Computed values

Within r2SCAN meta-GGA, beta-Na2PO3F is found to have an energy separation ΔE to the next valence band of 0.00 eV.
Within HSE06 hybrid DFT, monoclinic Pu2BiRb3Se6 in C2/m, #12 is found to have a calculated VBM–CBM gap of 2.7 eV.
Sr4MgFe3O12 in Im-3m was studied in r2SCAN+U, where its logarithmic volume derivative of the magnetic moment equals 0.69 and its hydrostatic bulk modulus equals 140 GPa.
orthorhombic Sc5As3 in Pnma, #62 was studied in r2SCAN meta-GGA, where its mean net atomic charge of Sc from Bader analysis equals 1.32 e and its mean net atomic charge of As from Bader analysis equals -2.10 e.
Within r2SCAN+rVV10, monoclinic Sr2SiSe2S2 in P2_1/m, #11 is found to have a linear pressure coefficient of Eg of -55.4 meV/GPa, a calculated band gap volume deformation potential of 2.01 eV, a calculated V(∂Eg^dir/∂V) of 2.01 eV and a hydrostatic bulk modulus of 36.4 GPa.
AmTeO5 in P-1 was studied in r2SCAN shifted to the HSE06 gap, where its n (λ = 589 nm, E at 34° to c) equals 2.17, its index of refraction at 589 nm along a principal axis tilted 56° from a equals 2.23 and its index of refraction at 589 nm along a principal axis tilted 34° from a equals 2.53.
Within r2SCAN meta-GGA, tetragonal AuCu2Pt5Y2 in P4/mbm, #127 is found to have an ε2^inter(0.5 eV) of 76, an ε2^inter(0.75 eV) of 43, an ε2^inter(1 eV) of 41, an ε2^inter(1.25 eV) of 36, an ε2^inter(1.5 eV) of 33 and an ε2^inter(2 eV) of 22.
tetragonal SnIn3Rh4 in I4/mmm, #139 was studied in r2SCAN meta-GGA, where its shear modulus equals 62.6 GPa, its Young modulus equals 167 GPa, its Poisson's ratio σ equals 0.34, its mass density equals 11 g cm⁻³, its hydrostatic bulk modulus equals 170 GPa and its universal anisotropy index A^U equals 0.62.
Within r2SCAN+rVV10, monoclinic Y2CeI6 in C2/m, #12 is found to have a mh* along b of 4.5 m0 and a mh* (∥ c) of 38 m0.
Within r2SCAN+rVV10, Zn2PtBr8 in C2/m is found to have an energy above hull (E_hull) of 30 meV atom⁻¹, an atomization energy per atom of 2.61 eV atom⁻¹, a mass density of 5.09 g cm⁻³ and a ΔHf (incl. SOC) of -0.662 eV atom⁻¹.
AgBiO2 in C2/m was studied in r2SCAN meta-GGA, where its compression modulus equals 47 GPa.
monoclinic Sr2Ge3O8 in C2/m, #12 was studied in r2SCAN+SOC, where its valence-band spin splitting equals 0.00 meV, its valence-band spin-splitting coefficient α equals 0.00 eV Å, its spin splitting of the conduction band equals 0.00 meV and its spin-splitting parameter α of the conduction band equals 0.00 eV Å.
Within r2SCAN meta-GGA, tetragonal GaZn3Rh4 in P4/mmm, #123 is found to have an elastic stiffness constant C11 of 338 GPa, an elastic stiffness constant C12 of 112 GPa, an elastic stiffness constant C13 of 157 GPa, an elastic stiffness constant C33 of 292 GPa, an elastic stiffness constant C44 of 112 GPa and an elastic stiffness constant C66 of 67.0 GPa.
Within r2SCAN+rVV10 shifted to the HSE06 gap, Tl3LaPu2Te6 in C2/m is found to have a long-wavelength refractive index of 2.90, an optical dielectric constant of 8.43, a RI at 589 nm of 3.28, a long-wavelength birefringence of 0.092, a birefringence at 589 nm of 0.218 and an optical absorption edge at 1 μm⁻¹ (direct transitions only) of 1.66 eV.
triclinic Cu2Ba2F7 in P-1, #2 was studied in r2SCAN shifted to the HSE06 gap, where its index of refraction at 589 nm along a principal axis tilted 36° from a equals 1.20, its refractive index at 589 nm normal to the ac plane equals 1.57 and its n (λ = 589 nm, E at 44° to c) equals 1.60.
The 237Np Mössbauer parameters of B2 NpTe was studied in r2SCAN+rVV10, where its δ(Np) relative to NpAl2 equals 24 mm/s.